DFT results

Q: What does rev-vdW-DF2 give for Al(hfac)(CH3) adsorbed on Al/Cu-terminated η2-CuAl(001) (axes b < c < a) (hfac: hexafluoroacetylacetonate)?
A: The shortest adsorbate-to-substrate Al–Cu bond distance is 2.39 Å, the shortest Al(adsorbate)–Al(surface) bond length is 2.90 Å, the shortest adsorbate-to-substrate O–Al bond distance is 1.91 Å, the shortest adsorbate-to-substrate C–Al bond distance is 2.17 Å, the d_Al–C of the adsorbed species is 1.95 Å and the maximum Al-O bond length within the adsorbate is 1.90 Å.